[r2SCAN+rVV10] Na3Pb2PaTe6 (C2/m, No. 12): distance to the next valence band = 0.22 eV
[r2SCAN+rVV10] RbMgAuTe2 (Cmme, No. 67): distance to the next valence band = 0.00 eV
[DFT (r2SCAN)] PmCuMgSe3 (P21/m): distance to the next valence band = 0.18 eV
[DFT (r2SCAN)] Ca2InO3F (P4/nmm, No. 129): distance to the next valence band = 0.00 eV
[r2SCAN+rVV10] SrMgSbBr (R-3m): distance to the next valence band = 0.00 eV
[r2SCAN+rVV10] C4H8N6 (P2_1/c, No. 14): distance to the next valence band = 0.00 eV
[r2SCAN+rVV10] Tl2Ag2SnTe4 (Fmm2, No. 42): distance to the next valence band = 0.21 eV
[DFT (r2SCAN)] Sr10N5Br4Cl (R-3m, No. 166): distance to the next valence band = 0.00 eV